{"compound": "VNi6Si", "space_group": "P4/mmm", "method": "r²SCAN", "ρ [g/cm³]": 8.41, "energy relative to competing phases [meV/atom]": 18, "cohesive energy E_c [eV/atom]": 4.97, "N(E_F) [per eV per atom]": 0.57}
{"compound": "Si5N2Te2Cl10", "space_group": "P1", "method": "PBE+D3", "ρ [g/cm³]": 2.33}
{"compound": "TeOF2", "space_group": "P2_1", "method": "r²SCAN+rVV10", "ρ [g/cm³]": 5.16, "energy relative to competing phases [meV/atom]": -6, "cohesive energy E_c [eV/atom]": 3.65}
{"compound": "Si2IBr4", "space_group": "P-1", "method": "r²SCAN+D3", "ρ [g/cm³]": 3.34}